Simulation summary

Calculations on RbTlSiSe3 (space group P1, no. 1) with DFT-PBEsol yield a ΔE_f of -0.7 eV per atom.
With DFT (LDA), we obtain for ordered Sc0.5In0.5N (space group Pmn21, no. 31) (remark: doubtful: it includes the strain energy of another functional's geometry) a ΔE_f of -1.2 eV per atom.